Simulation summary

* V2NbZrGe2 (space group P4mm): r²SCAN+SOC mean atomic volume 16 Å³/atom
* YTa2Ru3 (space group P4/mmm): LAK mean atomic volume 18 Å³/atom
* Zn3CdS4 (space group Amm2): MS1 mean atomic volume 21 Å³/atom
* AlInPSb (space group R3m): PET-MAD-S 1.6 (machine-learned potential) mean atomic volume 27 Å³/atom
* Sn2HfS6 (space group R-3): vdW-DF3-opt2 mean atomic volume 23 Å³/atom
* Hf2ScB6 (space group P6/mmm): PET-OMAD-S (machine-learned potential) mean atomic volume 10 Å³/atom
* Al7Ni (space group Fm-3m): PET-OMat-S (machine-learned potential) mean atomic volume 15 Å³/atom
* Ti5ZrN6 (space group P4/mmm): DFT-PBEsol mean atomic volume 10 Å³/atom
* SrPb3O4 (space group Pm-3m): hybrid DFT (HSE06) mean atomic volume 18 Å³/atom
* AlInSb2 (space group P3m1), -2.25% biaxial strain in the (0001) plane: r²SCAN+rVV10 mean atomic volume 31 Å³/atom
* Ga2Au2LaSr (space group P-3m1): MACE-MPA-0 (machine-learned potential) mean atomic volume 25 Å³/atom
* Ti4Si3Ge (space group Cmmm): DFT (r2SCAN) mean atomic volume 15 Å³/atom
* Nb4CN3 (space group Cmm2): DFT-PBEsol mean atomic volume 11 Å³/atom
* NaHTe (space group P21/m): DFT (r2SCAN) mean atomic volume 24 Å³/atom
* AuK2Br2Cl2 (space group Cmmm), -1% biaxial strain in the (001) plane: DFT-PBEsol mean atomic volume 30 Å³/atom
* Ga7MgSr2 (space group C222): HSE12s mean atomic volume 22 Å³/atom